At the r2SCAN+rVV10 level, a (100) slab of IrPSe (P2₁3, No. 198) shows a surface formation energy of 1.76 J m⁻².
At the HSE06 level, ordered GeAs₁.₅P₀.₅ (Pmm2, No. 25) shows an atomic volume of 25.7 Å^3/atom.
At the r2SCAN level, a (111) slab of A15 Mo₃Ge shows a surface formation energy of 2.76 J m⁻².
At the a model fitted to full electron-phonon transport (PBEsol, on bands fitted to HSE06's, with spin-orbit coupling) level, zinc-blende Sn₀.₅Si₀.₅ (carriers: holes) shows a highest direction-averaged hole power factor (PF), modeled by a fit to full matrix elements of 47 μW/(cm K²).
According to r2SCAN+rVV10, NdPrTe₂ (P4/mmm, No. 123) has an atomic volume of 32.1 Å^3/atom.
According to r2SCAN, RhPtNaO₄ (Pmmn, No. 59) has an enthalpy of formation of -1.06 eV/atom.
At the r2SCAN level, Ta₄Tl₂O₁₁ (C2/c, No. 15) shows a magnetic moment per atom of 0.00 μ_B/atom.
According to r2SCAN, CrGd₂N₂ (I4/mmm, No. 139) has an enthalpy of formation of -1.31 eV/atom.